DFT results

r2SCAN+rVV10 run on monoclinic Ge2OF2 [C2/m], biaxial ε∥ = -1.5%, (001) plane finished: computed minimum direct band gap = 3.598 eV
r2SCAN+D3(BJ) run on Sb2SeTe2, two-dimensional crystal finished: computed minimum direct band gap = 0.972 eV